Calculated properties

| crystal | symmetry | method | result |
|---|---|---|---|
| Nd3NiGa10 | Pmmm, No. 47 | r2SCAN meta-GGA | E_f -0.6 eV/atom |
| CsMg4AsP2 | P4/mmm, No. 123 | r²SCAN+rVV10 | principal EFG component V_zz at the Cs site -0.50 ×10²¹ V/m²; η_Q(Cs) 0.00; size of the Cs NMR quadrupolar coupling C_Q 0.041 MHz; highest-frequency Cs NQR line 0.009 MHz; principal EFG component V_zz at the Mg site -2.36 ×10²¹ V/m²; η_Q(Mg) 0.23 |
| C10H12MnN2O6 | C2/c | r²SCAN+rVV10 | bulk elastic modulus 26 GPa |
| ZrCoCu | Cmcm, No. 63 | r2SCAN meta-GGA | real part of the relative permittivity at 633 nm -1.3; absorptive part ε_2 of the complex permittivity for 633 nm light 29 |
| VRhPdAu | P4mm | r2SCAN meta-GGA | logarithmic volume derivative of the magnetic moment 2.12; bulk modulus (K) 182 GPa |
| BaHfSi2O7 | C2, No. 5 | r2SCAN meta-GGA | size of the Hf NMR quadrupolar coupling C_Q 1296 MHz; highest-frequency Hf NQR line 277 MHz; principal EFG component V_zz at the Si site -2.98 ×10²¹ V/m²; η_Q(Si) 0.83 |
| Ti2Zn3In3 | Pmmm | r2SCAN meta-GGA | n(Ti 3d) per atom summed over filled states 3.2; occupied Ti 3d band centre relative to E_F -1.44 eV; n(Zn 3d) per atom summed over filled states 10; occupied Zn 3d band centre relative to E_F -7.56 eV; n(In 5s) per atom summed over filled states 1.2; occupied In 5s band centre relative to E_F -6.34 eV |
| Mg8Rh2Ir | C2/m, No. 12 | r2SCAN meta-GGA | bulk elastic modulus 78 GPa |